Calculated properties

- monoclinic ordered Hf$_{0.5}$Zr$_{0.5}$O$_{2}$ [Pc, No. 7], Y atom occupying a Hf lattice site, ordered alloy, lowest-energy configuration for each charge state: r²SCAN (remark: not checked against measurements) relaxation volume ΔV$_{rel}$ of the -1 charge state, Fermi energy at the valence band edge 7.5 Å³, trace of the relaxation volume tensor for q = -1, E$_{F}$ at the CBM 5.4 Å³, dE_f/dε_∥ ((001) biaxial strain, tension positive, charge state -1, E$_{F}$ = E$_{VBM}$) -126 meV/%, strain coefficient of the formation energy for uniaxial stress along [100], tension positive, charge state q = -1, E$_{F}$ = VBM -14 meV/%
- 4H-silicon carbide, O atom occupying a C lattice site neighboring H at an interstitial site, lowest-energy structure taken separately for each charge: r²SCAN (remark: not checked against measurements) relaxation volume ΔV$_{rel}$ of the -1 charge state, Fermi energy at the valence band edge 5.2 Å³, trace of the relaxation volume tensor for q = -1, E$_{F}$ at the CBM 4.9 Å³, dE_f/dε_∥ ((001) biaxial strain, tension positive, charge state -1, E$_{F}$ = E$_{VBM}$) 32 meV/%, minimum ∂E$_{form}$/∂ε over orientations, uniaxial tension along [100] with lateral relaxation, charge state -1, Fermi level at E$_{v}$ -31 meV/%, max ∂E$_{form}$/∂ε for [100] uniaxial stress, tension positive, maximum taken over orientations, charge state q = -1, ε$_{F}$ = VBM 97 meV/%
- cubic Nb (niobium metal) [Im-3m, No. 229], Zn-vacancy complex, lowest-energy structure on the migration pathway: r²SCAN (remark: the same calculation in PBEsol missed its lab check) defect relaxation volume -11.9 Å³
- CsCl-type ruthenium aluminide, antisite Al on the Ru sublattice: r²SCAN (remark: not checked against measurements) defect relaxation volume 3.1 Å³, strain derivative of the formation energy under tensile biaxial strain in the (001) plane -46 meV/%, strain derivative of the defect formation energy under uniaxial tension along [100] -16 meV/%
- rhombohedral LAO, C at an interstitial site, lowest-energy structure on the migration pathway: r²SCAN (remark: rough, as the host's stress is far from linear; a rival form or path lies close; depends on the cell's size; not checked against measurements) relaxation volume ΔV$_{rel}$ of the +4 charge state, Fermi energy at the valence band edge 22.0 Å³, trace of the relaxation volume tensor for q = +4, E$_{F}$ at the CBM 18.2 Å³
- IrAl [Pm-3m], F on Ir's site: r²SCAN ΔV$_{rel}$, 216-site supercell -1.7 Å³, shortest defect–Al distance 2.00 Å, off-centre displacement of the F defect atom from its site 0.52 Å, QTAIM charge of the F defect atom -1.01 e
- monoclinic hafnia [P2$_{1}$/c, No. 14], C atom occupying an O lattice site neighboring a N atom occupying an O lattice site, lowest-energy structure taken separately for each charge: r²SCAN (remark: not checked against measurements) relaxation volume ΔV$_{rel}$ of the +2 charge state, Fermi energy at the valence band edge 1.6 Å³, trace of the relaxation volume tensor for q = +2, E$_{F}$ at the CBM 3.4 Å³
- sinoite (disilicon dinitride oxide), Co atom occupying a Si lattice site, lowest-energy structure taken separately for each charge: r²SCAN (remark: not checked against measurements) relaxation volume ΔV$_{rel}$ of the -1 charge state, Fermi energy at the valence band edge 10.5 Å³, trace of the relaxation volume tensor for q = -1, E$_{F}$ at the CBM -0.2 Å³
- diamond cubic Si [Fd-3m], interstitial Sc, in its lowest form at each charge: r²SCAN relaxation volume ΔV$_{rel}$ of the +3 charge state, Fermi energy at the valence band edge 18.2 Å³, trace of the relaxation volume tensor for q = +3, E$_{F}$ at the CBM 9.7 Å³, dE_f/dε_∥ ((001) biaxial strain, tension positive, charge state +3, E$_{F}$ = E$_{VBM}$) -139 meV/%, strain coefficient of the formation energy for uniaxial stress along [110], tension positive, charge state q = +3, E$_{F}$ = VBM -65 meV/%
- bixbyite indium(III) oxide [Ia-3, No. 206], Bi atom occupying an In lattice site, lowest-energy structure taken separately for each charge: DD-r2SCAN (remark: not checked against measurements) relaxation volume ΔV$_{rel}$ of the +2 charge state, Fermi energy at the valence band edge 3.9 Å³, trace of the relaxation volume tensor for q = +2, E$_{F}$ at the CBM 15.3 Å³, dE_f/dε_∥ ((001) biaxial strain, tension positive, charge state +2, E$_{F}$ = E$_{VBM}$) -44 meV/%, minimum ∂E$_{form}$/∂ε over orientations, uniaxial tension along [110] with lateral relaxation, charge state +2, Fermi level at E$_{v}$ -30 meV/%, max ∂E$_{form}$/∂ε for [110] uniaxial stress, tension positive, maximum taken over orientations, charge state q = +2, ε$_{F}$ = VBM 0 meV/%
- fcc rhodium metal, Ge-vacancy complex, lowest-energy structure on the migration pathway: r²SCAN (remark: the same calculation in PBEsol missed its lab check) defect relaxation volume -4.5 Å³
- orthorhombic TiSi$_{2}$ (titanium disilicide) [Fddd, No. 70], one C atom captured by the Ti monovacancy, C at a site neighboring 4 Si: r²SCAN (remark: rough, from a coarse k-mesh) defect relaxation volume 0.9 Å³
- α-quartz silicon dioxide, Na at an interstitial site, lowest-energy structure on the migration pathway: r²SCAN (remark: not checked against measurements) relaxation volume ΔV$_{rel}$ of the +1 charge state, Fermi energy at the valence band edge 14.2 Å³, trace of the relaxation volume tensor for q = +1, E$_{F}$ at the CBM 29.1 Å³
- θ-Al2O3 [C2/m], Hf on Al's site, in its lowest form at each charge: HSE06 (remark: not checked against measurements) relaxation volume ΔV$_{rel}$ of the -1 charge state, Fermi energy at the valence band edge 13.1 Å³, trace of the relaxation volume tensor for q = -1, E$_{F}$ at the CBM 5.8 Å³, dE_f/dε_∥ ((001) biaxial strain, tension positive, charge state -1, E$_{F}$ = E$_{VBM}$) -285 meV/%, strain coefficient of the formation energy for uniaxial stress along [100], tension positive, charge state q = -1, E$_{F}$ = VBM -102 meV/%
- β-silicon nitride, Pt at an interstitial site, lowest-energy structure taken separately for each charge: DD-r2SCAN (remark: not checked against measurements) relaxation volume ΔV$_{rel}$ of the -2 charge state, Fermi energy at the valence band edge 4.4 Å³, trace of the relaxation volume tensor for q = -2, E$_{F}$ at the CBM -0.1 Å³, dE_f/dε_∥ ((001) biaxial strain, tension positive, charge state -2, E$_{F}$ = E$_{VBM}$) -38 meV/%, strain coefficient of the formation energy for uniaxial stress along [100], tension positive, charge state q = -2, E$_{F}$ = VBM -11 meV/%
- zinc-blende Si$_{0.5}$Ge$_{0.5}$ [F-43m, No. 216], H at an interstitial site neighboring O at an interstitial site, ordered alloy, lowest-energy configuration for each charge state: HSE06 (remark: not checked against measurements) relaxation volume ΔV$_{rel}$ of the +1 charge state, Fermi energy at the valence band edge 16.6 Å³, trace of the relaxation volume tensor for q = +1, E$_{F}$ at the CBM 13.8 Å³, (dE_f/dε_∥)_min over orientations, (001) biaxial strain, tension positive, q = +1, E$_{F}$ = E$_{VBM}$ -122 meV/%, (dE_f/dε_∥)_max over orientations, (001) biaxial strain, tension positive, q = +1, E$_{F}$ = E$_{VBM}$ -108 meV/%, minimum ∂E$_{form}$/∂ε over orientations, uniaxial tension along [110] with lateral relaxation, charge state +1, Fermi level at E$_{v}$ -107 meV/%, max ∂E$_{form}$/∂ε for [110] uniaxial stress, tension positive, maximum taken over orientations, charge state q = +1, ε$_{F}$ = VBM -3 meV/%
- cubic W (tungsten) [Pm-3n, No. 223], O at an interstitial site, energetically preferred site, O with 5 neighboring W: r²SCAN (remark: rough, from a coarse k-mesh) defect relaxation volume 6.8 Å³
- w-aluminum nitride, B atom occupying an Al lattice site neighboring a C atom occupying a N lattice site, lowest-energy structure taken separately for each charge: HSE06 (remark: not checked against measurements) relaxation volume ΔV$_{rel}$ of the -1 charge state, Fermi energy at the valence band edge -5.8 Å³, trace of the relaxation volume tensor for q = -1, E$_{F}$ at the CBM -12.8 Å³, dE_f/dε_∥ ((001) biaxial strain, tension positive, charge state -1, E$_{F}$ = E$_{VBM}$) 1 meV/%, minimum ∂E$_{form}$/∂ε over orientations, uniaxial tension along [100] with lateral relaxation, charge state -1, Fermi level at E$_{v}$ -3 meV/%, max ∂E$_{form}$/∂ε for [100] uniaxial stress, tension positive, maximum taken over orientations, charge state q = -1, ε$_{F}$ = VBM 8 meV/%
- B2 NiAl [Pm-3m], Mo on Al's site: RPBE (remark: not checked against measurements) defect relaxation volume 4.4 Å³, strain derivative of the formation energy under tensile biaxial strain in the (001) plane -28 meV/%, strain derivative of the defect formation energy under uniaxial tension along [100] -8 meV/%
- zinc-blende GaAs [F-43m], P on As's site next to a vacancy of As, in the lowest form on its migration path: r²SCAN (remark: this method missed its lab check) relaxation volume ΔV$_{rel}$ of the -1 charge state, Fermi energy at the valence band edge -30.3 Å³, trace of the relaxation volume tensor for q = -1, E$_{F}$ at the CBM -48.1 Å³
- cubic Au (gold) [Fm-3m, No. 225], substitutional Al: GGA-PBEsol (remark: this method missed its lab check) defect relaxation volume -2.0 Å³, strain derivative of the formation energy under tensile biaxial strain in the (111) plane 14 meV/%, strain derivative of the defect formation energy under uniaxial tension along [100] 2 meV/%
- L12 scandium trialuminide, Mo atom occupying an Al lattice site: r²SCAN (remark: not checked against measurements) defect relaxation volume 2.6 Å³, lowest (most negative or least positive) strain derivative of the formation energy among defect orientations, (001) biaxial tension -48 meV/%, upper bound over defect orientations of the formation energy change per unit tensile biaxial strain in the (001) plane 24 meV/%, minimum ∂E$_{form}$/∂ε over orientations, uniaxial tension along [100] with lateral relaxation -49 meV/%, strain derivative of the defect formation energy for uniaxial stress along [100] (tensile strain positive), maximum over defect orientations 10 meV/%
- hexagonal TaSi$_{2}$ (tantalum disilicide) [P6$_{2}$22, No. 180], W atom occupying a Si lattice site: r²SCAN ΔV$_{rel}$, 243-site supercell 6.7 Å³, shortest defect–Si distance 2.62 Å, off-centre displacement of the W defect atom from its site 0.17 Å, QTAIM charge of the W defect atom -0.07 e
- ZrSiO4 [I41/amd], interstitial Mg, in the lowest form on its migration path: GGA-PBEsol (remark: not checked against measurements) relaxation volume ΔV$_{rel}$ of the +2 charge state, Fermi energy at the valence band edge 8.4 Å³, trace of the relaxation volume tensor for q = +2, E$_{F}$ at the CBM 16.7 Å³